Calculated properties

With r2SCAN, we obtain for an In atom (bonded to 6 O; 2.82 Å from the defect) at interstitial H (charge +1; as a hydroxyl; nearest metals In at 2.7 Å, In at 2.8 Å, Zn at 2.9 Å, Zn at 2.9 Å and Ga at 3.1 Å) in a-InGaZnO (In:Ga:Zn = 1:1:2) (remark: not checked against measurements; a learned potential made the glass; without the cell's charged background, about 0.2 eV higher per unit of positive charge; with the core hole its sign may differ) an initial-state ΔBE(In 1s) vs. the In mean in the defect-free film of 0.08 eV and an initial-state chemical shift of the In 1s XPS binding energy from the same atom's defect-free value of -0.01 eV.